Calculations on ordered In0.125Ga0.375Al0.5Sb (C2) with PBEsol yield an enthalpy of formation of -0.1 eV atom⁻¹. Calculations on Ta2Co12AlGa (I4/mmm) with AM05 (remark: doubtful: it includes the strain energy of another functional's geometry) yield an enthalpy of formation of -0.2 eV atom⁻¹.